Simulation summary

Crystal, Symmetry, System, Theory, Result, lab value
Cd2SnSiP4, I-4, -, r²SCAN, lattice constant a 5.810 Å; lattice constant c 11.05 Å; density 4.411 g/cm³; mean distance to the nearest neighbour 2.370 Å; shortest distance from Sn to its first shell of neighbours 2.519 Å; longest distance from Sn to its first shell of neighbours 2.519 Å, -
Mg2CaSb2, "P-3m1, #164", at a pressure of 4 GPa, PBEsol, lattice constant a 4.537 Å; lattice constant c 7.214 Å; density 4.290 g/cm³; mean distance to the nearest neighbour 2.853 Å; shortest distance from Mg to its first shell of neighbours 2.784 Å; longest distance from Mg to its first shell of neighbours 2.852 Å, "Mg2CaSb2 (Al2CaSi2 type, P-3m1) at ambient pressure: a = 4.66, c = 7.58 Å (X-ray diffraction), density = 3.95 g/cm³ (direct density measurement)"